Computed values

crystal & method & net spin moment [Bohr magnetons per atom] \\
\hline
spinel Fe2ZnO4 & AM05 & 0.29 \\